Nb5Si4 (P6_3/mcm, no. 193), Pb at the Si position (Pb_Si) (8-fold site), on 1 of 16 sublattice sites by r2SCAN -> substitution energy E_sub 4.17 eV
Tl2GeSe3 (P-1, no. 2), S at the Se position (S_Se) (site 2 of 3), on 1 of 18 sublattice sites by r2SCAN -> substitution energy E_sub -0.09 eV
ordered Ge0.125Si0.875 (I-42m, no. 121), Sb at the Si position (Sb_Si) (site 2 of 3), on 1 of 28 sublattice sites by LDA (remark: doubtful: it includes the strain energy of another functional's geometry) -> substitution energy E_sub 0.92 eV
β-KP2SbSe6 (P21), Ba substituting for K, 1 in 4 by PBEsol -> substitution energy E_sub -1.35 eV
zincblende boron phosphide (F-43m, no. 216), Bi at the P position (Bi_P), on 1 of 27 sublattice sites by r2SCAN (remark: doubtful) -> substitution energy E_sub 4.28 eV
TiPtCu4 (F-43m, no. 216), Sc at the Ti position (Sc_Ti), on 1 of 4 sublattice sites by r2SCAN -> substitution energy E_sub -0.75 eV
MgCdZn2O4 (Pmm2), Al substituting for Zn, 1 in 8 by SCAN+rVV10 (remark: doubtful: it includes the strain energy of another functional's geometry) -> substitution energy E_sub -3.51 eV
CdHg5SeTe5 (P1, no. 1), I at the Te position (I_Te) (site 1 of 5), on 1 of 10 sublattice sites by LDA (remark: doubtful: it includes the strain energy of another functional's geometry) -> substitution energy E_sub -0.21 eV
Na5NpO6 (C2/m), F substituting for O (site 1 of 2), 1 in 18 by HSE06 (remark: doubtful: it includes the strain energy of another functional's geometry) -> substitution energy E_sub -2.78 eV
BaAuZnIn (R3m, no. 160), Cd at the In position (Cd_In), on 1 of 8 sublattice sites by r2SCAN -> substitution energy E_sub 0.22 eV
Ag2CO3 (P21/m), Be substituting for C, 1 in 6 by r2SCAN (remark: doubtful) -> substitution energy E_sub -0.09 eV
Sr2AgCu3P4 (C222), Mn substituting for Cu (5-fold site), 1 in 9 by r2SCAN+rVV10 -> substitution energy E_sub -0.29 eV
Zr4Co7Ge6 (Im-3m), Ca substituting for Zr, 1 in 8 by HSE06 -> substitution energy E_sub 0.94 eV
Nb7Ru6B8 (P6/m, no. 175), P at the B position (P_B) (6-fold site), on 1 of 16 sublattice sites by r2SCAN -> substitution energy E_sub -0.05 eV
indium germanate (Fd-3m, no. 227), Ru at the Ge position (Ru_Ge), on 1 of 8 sublattice sites by r2SCAN -> substitution energy E_sub 2.34 eV
Y8AsP3Te4 (R-3m), Lu substituting for Y (next to 1 As, 2 P and 3 Te), 1 in 16 by PET-OMat-S (machine-learned potential) -> substitution energy E_sub 0.29 eV